First-principles data

SnSi4Ge5 (R3m, No. 160), Al at the Si position (Al_{Si}) (site 1 of 4), 1 out of 16 by DFT-r2SCAN => electronic density of states near the Fermi level (within about 0.4 eV) 0.085 states/eV per atom